First-principles data

formula & case & functional & remark & initial-state O 1s binding energy relative to the average for oxygen in the defect-free film [eV] & initial-state O 1s core-level shift (CLS) from the same atom's binding energy in the pristine structure [eV] \\
\hline
amorphous InGaZnO$_4$ quenched at 270 K/ps & O atom (bonded to 1 In, 1 Ga and 1 Zn; to 2 In, 1 Ga and 1 Zn without the defect; 2.63 Å from the defect) at an O vacancy (charge +2; the missing O was bonded to 1 In, 1 Ga and 2 Zn; nearest metals In at 2.4 Å, Zn at 2.4 Å, Ga at 2.6 Å, Zn at 3.0 Å and Zn at 3.2 Å) & r²SCAN & not checked against measurements; a learned potential made the glass; without the cell's charged background, about 0.2 eV higher per unit of positive charge; with the core hole its sign may differ & -0.48 & 0.19 \\